DFT results

Q: What does r2SCAN on HSE06 geometries give for a defect pair of N at the O position and P at the Si position in zircon-type HfSiO4 (charge -1, spin 1/2, about C1 symmetry, nucleus: O with 1 Si at 1.61 Å and 2 Hf at 2.18 to 2.19 Å, 2.19 Å from the atom with the most spin, the lower in isotropic coupling's size of 2 such) (remark: this charge is never the stable one)?
A: The net spin on the atom (in its Voronoi cell) is 0.036 electrons.

Task: estimate the DD-PBE0 on HSE06 geometries result for a defect pair of Al at the La position and Y at the La position in A-type La2O3 (charge -1, spin 1/2, about Cs symmetry, nucleus: Y with 7 O at 2.20 to 2.99 Å and 1 Al at 3.19 Å, part of the defect and with the most spin).
Answer: net spin on the atom (in its Voronoi cell) 0.108 electrons

Task: estimate the PBEsol on HSE06 geometries result for a defect pair of La at the Hf position and Zr at the Hf position in hafnium oxide HfO2 (Pca21) (charge 0, spin 1/2, about C1 symmetry, nucleus: Hf with 7 O at 2.01 to 2.32 Å, 2.09 Å from the atom with the most spin) (remark: a lower, rearranged state exists; the electron may be partly the host's own).
Answer: net spin on the atom (in its Voronoi cell) -0.006 electrons

Task: estimate the r2SCAN on HSE06 geometries result for a H interstitial in Ge (at the measured lattice, charge 0, spin 1/2, about D3d symmetry, nucleus: Ge with 4 Ge at 2.45 Å, 6.95 Å from the atom with the most spin, mean of 6 alike) (remark: this charge is never the stable one; probably depends on the cell's size).
Answer: net spin on the atom (in its Voronoi cell) 0.003 electrons

Task: estimate the r2SCAN on HSE06 geometries result for Co on Hf's site in HfZrO4 (Pc) (polar orthorhombic phase, Hf and Zr in alternate (001) planes, charge 0, spin 5/2, about C1 symmetry, nucleus: Zr with 7 O at 2.05 to 2.29 Å, 3.65 Å from the atom with the most spin) (remark: a lower, rearranged state exists).
Answer: net spin on the atom (in its Voronoi cell) 0.008 electrons

Q: What does DD-PBE0 on HSE06 geometries give for Be at the Si position in α-quartz SiO2 (P3221) (charge -1, spin 1/2, about C1 symmetry, nucleus: Si with 4 O at 1.61 Å, 4.25 Å from the atom with the most spin)?
A: The net spin on the atom (in its Voronoi cell) is 0.001 electrons.

Task: estimate the DD-PBE0 on HSE06 geometries result for N on O's site next to a vacancy of O in cubic Y2O3 (Ia-3) (charge 0, spin 1/2, about C1 symmetry, nucleus: Y with 5 O at 2.22 to 2.30 Å, with the most spin).
Answer: net spin on the atom (in its Voronoi cell) 0.236 electrons

Task: estimate the r2SCAN on HSE06 geometries result for a defect pair of Al at the Si position and Al at the Si position in sinoite (Si2N2O) (charge +1, spin 3/2, about C1 symmetry, nucleus: Si with 1 O at 1.61 Å and 3 N at 1.71 to 1.74 Å, 1.74 Å from the atom with the most spin, mean of 2 alike).
Answer: net spin on the atom (in its Voronoi cell) -0.005 electrons

Q: What does PBEsol on HSE06 geometries give for O on As's site next to S on As's site in zinc-blende GaAs (F-43m) (charge +1, spin 1/2, about Cs symmetry, nucleus: Ga with 2 As at 2.48 Å and 1 S at 2.50 Å, with the most spin) (remark: this charge is never the stable one)?
A: The net spin on the atom (in its Voronoi cell) is 0.350 electrons.

Task: estimate the r2SCAN on HSE06 geometries result for a Cr substitutional in cubic diamond (C) (charge -1, spin 1/2, about D2d symmetry, nucleus: C with 4 C at 1.50 to 1.56 Å, 2.57 Å from the atom with the most spin, mean of 8 alike).
Answer: net spin on the atom (in its Voronoi cell) 0.004 electrons

Q: What does HSE give for a defect pair of F at the O position and Zn at the Al position in alpha-Al2O3 (charge -1, spin 1/2, about C1 symmetry, nucleus: Al with 5 O at 1.83 to 2.00 Å, 3.27 Å from the atom with the most spin) (remark: this charge is never the stable one)?
A: The net spin on the atom (in its Voronoi cell) is 0.180 electrons, the net s spin on the atom (in its PAW sphere) is 0.042 electrons, the net p spin on the atom (in its PAW sphere) is 0.038 electrons and the net d spin on the atom (in its PAW sphere) is 0.012 electrons.

Task: estimate the r2SCAN on HSE06 geometries result for a defect pair of Si on the N site and Ti at the Si position in beta-Si3N4 (charge 0, spin 1/2, on the N site with 3 Si at a mean 1.73 Å, about Cs symmetry, nucleus: Ti with 4 N at 2.15 to 2.52 Å and 1 Si at 2.32 Å, part of the defect and with the most spin).
Answer: net spin on the atom (in its Voronoi cell) 0.847 electrons

Task: estimate the r2SCAN on HSE06 geometries result for Cd at the Si position in 4H-SiC (4H polytype, charge +1, spin 3/2, on the hexagonal site of Si, about C3v symmetry, nucleus: C with 4 Si at 1.88 to 1.89 Å, 2.88 Å from the atom with the most spin, mean of 3 alike, the lower in isotropic coupling's size of 2 such).
Answer: net spin on the atom (in its Voronoi cell) 0.046 electrons

Q: What does PBEsol on HSE06 geometries give for a defect pair of a Ga substitutional and a Ni interstitial in Si (charge 0, spin 1/2, about Cs symmetry, nucleus: Si with 4 Si at 2.34 to 2.36 Å, 4.51 Å from the atom with the most spin, mean of 2 alike)?
A: The net spin on the atom (in its Voronoi cell) is 0.019 electrons.

Q: What does HSE give for interstitial W in wurtzite GaN (P63mc) (charge +1, spin 1/2, about Cs symmetry, nucleus: W with 3 N at 1.81 to 2.16 Å and 4 Ga at 2.34 to 2.71 Å, part of the defect and with the most spin)?
A: The net spin on the atom (in its Voronoi cell) is 0.631 electrons, the net s spin on the atom (in its PAW sphere) is 0.057 electrons, the net p spin on the atom (in its PAW sphere) is 0.005 electrons, the net d spin on the atom (in its PAW sphere) is 0.534 electrons and the net f spin on the atom (in its PAW sphere) is 0.001 electrons.

Q: What does HSE give for Ni at the Ti position in anatase TiO2 (charge -1, spin 1/2, about D2d symmetry, nucleus: Ti with 6 O at 1.85 to 1.99 Å, 3.75 Å from the atom with the most spin, mean of 4 alike)?
A: The net spin on the atom (in its Voronoi cell) is 0.011 electrons and the net d spin on the atom (in its PAW sphere) is 0.012 electrons.